Computed values

At the r2SCAN ΔSCF level, a Zn atom (neighbours O at 2.01, 2.10, 2.11, 2.14 and 2.19 Å; nearest metal Zn at 3.01 Å) in amorphous phase of In-Ga-Zn-O with 2:3:1 cation stoichiometry (quenched structure 3, no defects) (remark: not checked against measurements; a learned potential made the glass) shows a core-level Zn 2p binding-energy shift (relative to its element's mean in the defect-free film) of 0.14 eV.

According to HSE06 ΔSCF on r2SCAN geometries, a Zn atom (neighbours O at 1.92, 1.93, 1.97 and 1.99 Å; nearest metal Zn at 2.90 Å; 2.46 Å from the defect) at interstitial H (charge +1; as a hydroxyl; nearest metals Zn at 2.4 Å, Zn at 2.5 Å, Zn at 2.5 Å, Zn at 2.7 Å and In at 3.2 Å) in amorphous phase of In-Ga-Zn-O with 1:1:4 cation stoichiometry (remark: not checked against measurements; a learned potential made the glass; without the cell's charged background, about 0.2 eV higher per unit of positive charge) has a core-level Zn 2p binding-energy shift (relative to its element's mean in the defect-free film) of 0.13 eV.

According to HSE06 ΔSCF on r2SCAN geometries, a Zn atom (with a share of the trapped electrons; neighbours O at 1.89, 2.04 and 2.14 Å; nearest metal Zn at 2.39 Å; 3.36 Å from the defect) at interstitial H (charge -1; as a hydroxyl; nearest metals Zn at 2.2 Å, Zn at 2.4 Å, Ga at 2.4 Å, Zn at 2.7 Å and Zn at 2.8 Å) in amorphous phase of In-Ga-Zn-O with 1:3:6 cation stoichiometry (remark: not checked against measurements; a learned potential made the glass; metals trap two of the electrons, and in HSE06 such forms are almost never as stable as charge +1; includes a lasting rearrangement of the glass; without the cell's charged background, about 0.2 eV higher per unit of positive charge) has a core-level Zn 2p binding-energy shift (relative to its element's mean in the defect-free film) of -0.12 eV.

At the r2SCAN ΔSCF on HSE06 geometries level, a Zn atom (bonded to 4 O at 1.96 to 2.07 Å; 2.4 Å from the defect's centre; 6.9 Å into the amorphous InGaZnO4 from the interface) at an O vacancy with added F (charge +1; 6.0 Å into the amorphous InGaZnO4 from the interface) in a stack of amorphous Al2O3 on amorphous InGaZnO4 (remark: atoms' shifts narrowly missed their lab check; one small model of the interface; includes a wider rearrangement of the stack) shows a core-level Zn 2p binding-energy shift (relative to the same atom without the defect) of 0.22 eV.

According to r2SCAN ΔSCF on HSE06 geometries, a Zn atom (bonded to 4 O at 1.98 to 2.22 Å; 2.5 Å from the defect's centre; 1.2 Å into the amorphous Al2O3 from the interface) at N on O's site with added H (charge +5; spin moment 1 μB; 1.1 Å into the amorphous InGaZn4O7 from the interface) in a stack of all-amorphous Al2O3-on-InGaZn4O7 stack (remark: atoms' shifts narrowly missed their lab check; one small model of the interface; the mean of any spin-split line; includes a wider rearrangement of the stack; atoms move off their sites; includes this model's interface dipole) has a core-level Zn 2p binding-energy shift (relative to the mean line inside the amorphous InGaZn4O7 without the defect) of 2.07 eV.

At the r2SCAN ΔSCF level, a Zn atom (neighbours O at 1.94, 1.94 and 1.98 Å; H at 1.62 Å; nearest metal Zn at 2.85 Å; 1.62 Å from the defect) at an O vacancy holding one H (charge -1; as H on metal; the missing O was bonded to 2 In and 2 Zn; nearest metals In at 1.7 Å, In at 2.0 Å, Zn at 2.3 Å, Zn at 2.9 Å and Ga at 3.6 Å) in amorphous phase of In-Ga-Zn-O with 5:1:3 cation stoichiometry (remark: not checked against measurements; a learned potential made the glass; it may ionize in a larger cell; metals trap two of the electrons, and in HSE06 such forms are almost never as stable as charge +1; without the cell's charged background, about 0.2 eV higher per unit of positive charge) shows a core-level Zn 2p binding-energy shift (relative to its element's mean in the defect-free film) of 0.15 eV.

At the PBEsol ΔSCF on r2SCAN geometries level, a vacancy of Se next to a vacancy of Zn in zinc-blende ZnSe in F-43m (charge -2, atom: Zn with 4 Se at 2.38 to 2.49 Å, 3.9 Å from the defect) (remark: such values missed their lab check, which had only other elements) shows a core-level Zn 2p binding-energy shift (relative to the perfect crystal) of -0.76 eV.

According to LAK ΔSCF on r2SCAN geometries, a Zn atom (with a share of the trapped electrons; neighbours O at 1.97, 1.98 and 2.09 Å; nearest metal Zn at 2.59 Å; 1.48 Å from the defect) at an O vacancy with one H 2.3 Å away (charge -1; as H on metal; the missing O was bonded to 1 In and 4 Zn; the metals nearest to the vacant site are Zn at 1.5 Å, Zn at 1.7 Å, Zn at 2.0 Å, Zn at 2.4 Å and In at 2.4 Å) in amorphous In-Zn oxide (In:Zn = 1:5) (remark: not checked against measurements; a learned potential made the glass; it may ionize in a larger cell; metals trap two of the electrons, and in HSE06 such forms are almost never as stable as charge +1; without the cell's charged background, about 0.2 eV higher per unit of positive charge) has a core-level Zn 2p binding-energy shift (relative to its element's mean in the defect-free film) of 0.17 eV.

At the r2SCAN ΔSCF on HSE06 geometries level, a Zn atom (bonded to 4 O at 1.93 to 2.18 Å; 5.1 Å from the defect's centre; 2.1 Å into the amorphous SiO2 from the interface) at an O vacancy with added H (charge +3; 3.0 Å into the amorphous InGaZnO4 from the interface) in a stack of amorphous SiO2 on amorphous InGaZnO4 (remark: atoms' shifts narrowly missed their lab check; one small model of the interface; includes a wider rearrangement of the stack; an unsure alignment; atoms move off their sites; the passivant doesn't stay bonded at the defect; a final state kept from drawing electrons into an empty level; includes this model's interface dipole) shows a core-level Zn 2p binding-energy shift (relative to the mean line inside the amorphous InGaZnO4 without the defect) of 2.56 eV.

According to HSE06 ΔSCF on r2SCAN geometries, a Zn atom (neighbours O at 1.93, 1.97, 2.04 and 2.16 Å; nearest metal Zn at 2.68 Å; 3.68 Å from the defect) at interstitial H (charge +1; as a hydroxyl; nearest metals Ga at 2.4 Å, In at 2.6 Å, Ga at 2.7 Å, Zn at 2.9 Å and Ga at 3.2 Å) in amorphous In-Ga-Zn oxide (In:Ga:Zn = 1:3:2) (remark: not checked against measurements; a learned potential made the glass; without the cell's charged background, about 0.2 eV higher per unit of positive charge) has a core-level Zn 2p binding-energy shift (relative to its element's mean in the defect-free film) of 0.21 eV.

According to HSE06 ΔSCF on r2SCAN geometries, a Zn atom (with a share of the trapped electrons; neighbours O at 1.94, 1.99 and 2.17 Å; nearest metal Zn at 2.44 Å; 1.83 Å from the defect) at an O vacancy holding one H (charge -1; as H on metal; the missing O was bonded to 4 Zn; nearest metals Zn at 1.8 Å, Zn at 1.8 Å, Zn at 2.0 Å, Zn at 2.1 Å and Zn at 2.9 Å) in amorphous ternary oxide containing indium and zinc in a mole ratio of 1 to 2 (remark: not checked against measurements; a learned potential made the glass; it may ionize in a larger cell; metals trap two of the electrons, and in HSE06 such forms are almost never as stable as charge +1; without the cell's charged background, about 0.2 eV higher per unit of positive charge) has a core-level Zn 2p binding-energy shift (relative to its element's mean in the defect-free film) of 0.17 eV.

According to PBEsol ΔSCF on r2SCAN geometries, a nearest-neighbor Zn_Ga–F_N pair in α-GaN (charge -1, atom: Zn with 3 N at 1.96 to 1.99 Å and 1 F at 2.08 Å, part of the defect) (remark: such values missed their lab check, which had only other elements) has a core-level Zn 2p binding-energy shift (relative to Zn on Ga's site at charge -1) of 0.55 eV.